Computed values

Calculations on GaB<sub>3</sub>N<sub>2</sub>As<sub>2</sub> (P-6m2, no. 187) with rev-vdW-DF2 yield a density of 3.386 g/cm3, an average nearest-neighbor distance of 1.955 Å, an a-axis lattice constant of 3.386 Å, a lattice parameter c of 13.83 Å and a mean Ga-site bond distance (CN = 5) of 2.526 Å.

Calculations on Fe<sub>3</sub>CoNi<sub>8</sub> (Cmmm, no. 65) (+0.5% biaxial strain parallel to (001)) with PBEsol+DMFT yield a maximum long-time d-shell magnetic moment in the paramagnetic phase of 2.469 μB and a largest equal-time local magnetic moment of any d shell of 2.709 μB.